Crystal  Space group  Case  Theory  Remark  Result
PbMg3Ti4O12  R-3  -  DFT-r2SCAN  -  mean atomic volume 11.8 Å3/atom
Sr15Ti16SnO48  I4mm  -  DFT-r2SCAN  -  calculated density 5.12 g/cm^3; E_compound − E_competing phases 9 meV atom⁻¹; crystal binding energy relative to isolated atoms 6.41 eV per atom
Zr3Nb2Ga3C  P63/mcm  -  DFT-r2SCAN  -  magnetic moment 0.00 μB/atom
BiTaO3  Fd-3m  -  DFT-r2SCAN  -  formation energy per atom -2.15 eV per atom
RbMgVO4  Pnma  -  DFT-r2SCAN  -  mean atomic volume 18.4 Å3/atom
Cs4RbTh10Ga24  Pmm2  -  r²SCAN+rVV10  -  calculated density 6.72 g/cm^3; E_compound − E_competing phases 33 meV atom⁻¹; crystal binding energy relative to isolated atoms 4.18 eV per atom; N(EF) 0.24 per eV per atom
Sr2La4Ni7Ru5  C2/m  -  DFT-r2SCAN  -  K0 112 GPa
Sc7Ta2N11  P4/mmm  -  r²SCAN+rVV10  -  K0 227 GPa
ordered Ge0.0625Si0.9375C  Pmm2  -  r²SCAN+rVV10  -  calculated density 3.42 g/cm^3; E_compound − E_competing phases 24 meV atom⁻¹; crystal binding energy relative to isolated atoms 6.52 eV per atom
Ir2Ga2Ge  Pbcn  spin polarisation off  DFT-r2SCAN  -  calculated VBM–CBM gap 0.00 eV
NaSr3Pb3Cl13  R3  -  DFT-r2SCAN  -  K0 32 GPa
GdLu2H3O3  I-4m2  -  DFT-r2SCAN  -  frequency of the most intense infrared-active mode 327 1/cm; IR intensity of the strongest mode 4201 km/mol per formula unit; volume-normalized sum of all IR mode intensities 121.33 km/mol per Å³; strongest IR peak intensity normalized to the sum of all IR intensities 33 %; ω_max(Γ) without LO-TO splitting 1193 1/cm
Sr6In2NF  I4/mmm  (100) surface  DFT-r2SCAN  -  work function 2.77 eV
LiNiAlBr6  P312  -  DFT-r2SCAN  the magnetic order is undecided  magnetic moment 0.22 μB/atom
Sr5CdIr4O18  C2  -  DFT-r2SCAN  -  largest site-resolved magnetic moment 0.94 μB; μ_0M_s 0.00 T; energy by which FM order is favored over the best competing order -120 meV per magnetic atom
Ba7CuFe8As16O44  Pm  -  r²SCAN+U  -  modulus of elasticity in tension 83 GPa
Na2Si5O11  Cmc21  -  DFT-r2SCAN  -  formation energy per atom -2.87 eV per atom
BiScO4  P2/c  -  DFT-HSE06  -  calculated minimum direct energy gap 2.71 eV; calculated Eg^SOC 2.76 eV
LaCdSb2  P4/nmm  -  r²SCAN+rVV10  -  calculated VBM–CBM gap 0.00 eV
GaGeS2  P-3m1  -  DD-RSH-CAM with spin-orbit coupling  -  calculated Eg^dir − Eg (DD-RSH-CAM) 0.42 eV
Na2WO4  Cmcm  -  DFT-r2SCAN  -  E_compound − E_competing phases 45 meV atom⁻¹
Be2GaPN4  Pc  -  HSE06 with spin-orbit coupling where it matters, at 300 K  -  m*_DOS,e (HSE06) 1.37 m₀
AcPd2  Cmcm  -  DFT-r2SCAN  -  shear modulus μ 26 GPa; modulus of elasticity in tension 71 GPa
Ba2CeN2  C2/m  -  r²SCAN+rVV10  -  formation energy per atom -1.05 eV per atom